Calculated properties

Formula & Space group & System & Method & Quadrupole coupling constant C$_Q$(²⁷Al) [MHz] & η$_Q$ & Voronoi spin population of the atom [electrons] & Spin-up minus spin-down s occupation in the atom's PAW sphere [electrons] & p contribution to the site's PAW-sphere spin magnetisation [electrons] & Integrated d spin density inside the atomic PAW sphere [electrons] \\
\hline
wurtzite AlN & P63mc & Li on Al's site next to interstitial H, charge 0, spin 1/2, about Cs symmetry, nucleus: Al with 4 N at 1.87 to 1.89 Å, 1.89 Å from the atom with the most spin, mean of 2 alike & HSE & 3.92 & 0.89 & -0.002 & -0.003 & -0.005 & 0.004 \\